## GaP (R-3m), (0001) surface, 12.9 Å film
rSCAN results
remark: doubtful: it includes the strain energy of another functional's geometry
surface energy: 1.61 J/m²
experiment: GaP (zinc-blende, F-43m): surface energy 1.9 J/m² ((110) face)

## ordered Sc<sub>0.5</sub>Al<sub>0.5</sub>N (P4/mmm)
r²SCAN+rVV10 results
theoretical band gap: 1.11 eV